InAlSb2 in P3m1 by DFT (LDA) -> m_e* 0.03 m_e
Cd3 Cu1 O8 Sn2 in #6 by SevenNet-l3i5 (machine-learned potential) (remark: without LO-TO splitting) -> ω_max(Γ) 594 cm-1
Cd2 Se1 Te1 in #115, biaxially strained by -1.6% in the (001) plane by bond-order (force field) (remark: without LO-TO splitting) -> ω_max(Γ) 222 cm-1
Ge5 Pb3 S3 Se5, isolated sheet, at the lattice parameters of Sn₃Ge₅S₃Se₅ by optB88-vdW (remark: doubtful) -> electron affinity 4.44 eV
VO₂ (vanadium(IV) oxide) in #139 by DFT-r2SCAN -> electronic density of states near the Fermi level (within about 0.4 eV) 0.305 states/eV per atom, DOS spin polarization near E_F 98.44 %, elastic constant C11 81.23 GPa, elastic constant C12 83.55 GPa, elastic constant C13 82.32 GPa, elastic constant C33 132.0 GPa
C1 Mo1 Si1 Ti1 in #160 by DFT-PBEsol -> volume 12.7 Å^3/atom
SnO2 in C2/c by DFT-PBEsol -> calculated smallest direct gap 1.171 eV [expt.: SnO2 (P42/mnm): band gap 3.6 eV (bulk)]
Al3 As2 Ga3 N3 P1 in #157, biaxially strained by -1.2% in the (0001) plane by DFT-PBEsol -> strain perpendicular to the (0001) plane 0.609 %